Simulation summary

Formula & Space group & Theory & Remark & Result \\
\hline
CuTa$_{2}$Sb$_{3}$ & P-4m2, no. 115 & SOGGA & - & elastic constant C33 276.7 GPa; elastic constant C44 91.41 GPa; Poisson's ratio (Hill average) 0.257; longitudinal speed of sound in a polycrystal 4.774 km/s; transverse speed of sound in a polycrystal 2.729 km/s; elastic Debye temperature 338.0 K \\
Li$_{2}$ReCl$_{6}$ & P-31m, no. 162 & LDA & not the ground state & elastic constant C33 33.35 GPa; elastic constant C44 6.07 GPa; Poisson's ratio (Hill average) 0.270 \\
Ru$_{2}$CoNiAl$_{4}$ & P4mm, no. 99 & GGA-PBEsol & - & elastic constant C33 337.7 GPa; elastic constant C44 125.5 GPa; Poisson's ratio (Hill average) 0.266; longitudinal speed of sound in a polycrystal 6.937 km/s; transverse speed of sound in a polycrystal 3.916 km/s; elastic Debye temperature 560.3 K \\
SiAs & R3m, no. 160 & r2SCAN+D3(BJ) & - & elastic constant C33 32.12 GPa; elastic constant C44 11.00 GPa; Poisson's ratio (Hill average) 0.213 \\